Calculated properties

Within r2SCAN, a Ga atom (with a share of the trapped electrons; neighbours O at 1.84, 1.90 and 1.99 Å; nearest metal Zn at 2.51 Å; 1.69 Å from the defect) at an O vacancy (charge 0; the missing O was bonded to 1 In, 1 Ga and 2 Zn; nearest metals Ga at 1.7 Å, Zn at 1.8 Å, Zn at 2.3 Å, In at 2.4 Å and Zn at 3.2 Å) in amorphous InGaZnO4 (remark: a learned potential made the glass) is found to have an additional s electron count in the atom's sphere compared with its defect-free value of 0.12.